Compound & Case & Theory & Remark & A(⁹¹Zr) principal value (smallest in magnitude) [MHz] & ⁹¹Zr hyperfine interaction tensor eigenvalue of second-largest magnitude [MHz] & Zirconium-91 principal hyperfine coupling (largest in magnitude) [MHz] \\
\hline
monoclinic ZrO$_2$ & nearest-neighbor Ge$_\text{Zr}$–Ga$_\text{Zr}$ pair, charge 0, spin 1/2, about C1 symmetry, nucleus: Zr with 7 O at 2.02 to 2.37 Å, 2.37 Å from the atom with the most spin & hybrid DFT (HSE06) & a lower, rearranged state exists; the isotropic part is numerically unsure by about 3 MHz; the isotropic part lacks core polarization & -3.31 & -3.40 & -10.1 \\